Simulation summary

The (101) surface of Hf5N4 (I4/m) (11.5 Å film) was studied in r²SCAN, where its work function equals 3.29 eV.
Within HSE, the (100) surface of tetragonal AlCaPt$_{2}$Si (P4/nmm) (slab thickness = 8.3 Å) (remark: doubtful: it includes the strain energy of another functional's geometry) is found to have a specific surface energy of 1.13 J/m².
A neutral indium vacancy defect (Vac$_{In}$) in tetragonal CuIn$_{4}$Mg (I4/mcm) (24-atom simulation cell) was studied in mBEEF, where its near-Fermi-level density of states (DOS, window half-width ≈ 0.4 eV) equals 0.355 states/eV per atom.
The (110) surface of monoclinic AgO$_{8}$Pd$_{4}$ (C2/m) (slab thickness = 5.2 Å) was studied in HSE, where its work function equals 6.38 eV.